r2SCAN meta-GGA predicts that Ca₂BiInO₆ (R3) has a magnetic moment per atom of 0.00 μB per atom.

r2SCAN+rVV10 predicts that C₇H₂N₂S₂F₃(101) surface (P1̄) has a surface energy σ of 0.13 J m-2.

PBE0 gives Ca₅(BO₃)₃Cl (C222₁) a magnetic moment per atom of 0.00 μB per atom.

r2SCAN meta-GGA gives W₃P (I4̄2m) a heat of formation of -0.11 eV atom⁻¹.

r2SCAN meta-GGA predicts that RhGe (Pnma) has a G of 64 GPa and a Young's modulus of 170 GPa.

r2SCAN+rVV10 gives MgMnTe₂ (P4̄m2) a mean atomic volume of 32.1 Å^3/atom.

r2SCAN meta-GGA predicts that ZrTiZnN (Cmcm) has a heat of formation of -1.21 eV atom⁻¹.

r2SCAN meta-GGA predicts that RuNbO4 (I41md) has a G of 100 GPa and a Young's modulus of 265 GPa.